We ran r2SCAN meta-GGA on Hf2ZrSn [P4/mmm] and found that its Re(ε) at 633 nm is -5.9 and its absorptive part ε2 of the complex permittivity for 633 nm light is 14.